DFT results

According to PBE0-D3(BJ) on r2SCAN+rVV10 geometries, the reaction Ga-O + HCl → Ga-Cl + H-O of one molecule with one Ga-O bond in InGaZnO4 with an amorphous structure (at one 1.91 Å bond picked for a low transition state and for a low product, with the attacked Ga bonded to 5 O, and the leaving O to 3 Ga at angles of 125° and 131° to the bond) (remark: a learned potential made the glass; the molecule falls apart with no barrier) has a theoretical Γ-point band gap of the product supercell of 3.38 eV.